Compound; Space group; Method; Result
Al18 Fe1 Mn8 Ni9(111̄) surface; C2/m, monoclinic; r²SCAN; surface energy γ 1.6 J/m^2
As1 Ga4 P3; P4̄3m, cubic; HSE06 with spin-orbit coupling where it matters, averaged at 300 K, over all directions; average effective mass of holes with the HSE06 hybrid functional 0.45 m0
AuSeO3; P-1; r2SCAN+D4; "density 6.91 g/cc; decomposition energy (negative if stable) 27 meV per atom"
Ag1 Pt1 S2 Sb1; Cmc2₁, orthorhombic; r²SCAN; "elastic shear modulus 18 GPa; modulus of elasticity in tension 51 GPa"